Within PET-MAD-S 1.6 (machine-learned potential), the (010) surface of Pt3In2Sb (space group Cmcm) (7.1 Å film) is found to have a surface energy σ of 0.97 J/m². The (100) surface of Sr2Sc2Bi2S (space group I4/mmm) (9.7 Å film) was studied in PET-MAD-S 1.6 (machine-learned potential), where its surface energy σ equals 0.73 J/m². Within HISS, the (010) surface of Ta2SnO6 (space group C2/m) (3.8 Å film) (remark: doubtful: it includes the strain energy of another functional's geometry) is found to have a surface energy σ of 0.58 J/m². The (0001) surface of Ti2Ni2Zn3 (space group R-3m) (12.4 Å film) was studied in DFT-HSE06 (remark: doubtful: it includes the strain energy of another functional's geometry), where its surface energy σ equals 1.26 J/m². Within HISS, the (010) facet of orthorhombic FeCo$_{2}$B (space group Pnma) (16.3 Å thick film) (remark: doubtful: it includes the strain energy of another functional's geometry) is found to have a surface energy σ of 1.95 J/m². Within PET-OMAD-S (machine-learned potential), the (100) surface of LaCuRhGe2 (space group I-4m2) (6.3 Å film) is found to have a surface energy σ of 1.18 J/m². Within DFT-r2SCAN, the (11$\bar{2}$0) facet of rhombohedral In$_{3}$GaTe$_{4}$ (space group R$\bar{3}$m) (6.4 Å thick film) is found to have a surface energy σ of 0.32 J/m². Within DFT-HSE06, the (100) surface of YScAs (space group P4/nmm) (8.1 Å film) (remark: doubtful: it includes the strain energy of another functional's geometry) is found to have a surface energy σ of 1.22 J/m². Within DFT-r2SCAN, the (001) facet of orthorhombic Ca$_{3}$VN$_{3}$ (space group Cmcm) (7.5 Å thick film) is found to have a surface energy σ of 0.99 J/m². The (010) surface of Sr2HfTe4 (space group Pbam) (6.6 Å film) was studied in DFT (LDA) (remark: doubtful: it includes the strain energy of another functional's geometry), where its surface energy σ equals 0.62 J/m². Within LAK, the (10$\bar{1}$0) facet of trigonal ScAgSe$_{2}$ (space group P$\bar{3}$m1) (6.7 Å thick film) (remark: doubtful: it includes the strain energy of another functional's geometry) is found to have a surface energy σ of 0.52 J/m². The (101) facet of tetragonal NaTlO$_{2}$ (space group I4$_{1}$/amd) (8.5 Å thick film) was studied in DFT (LDA) (remark: doubtful: it includes the strain energy of another functional's geometry), where its surface energy σ equals 0.66 J/m².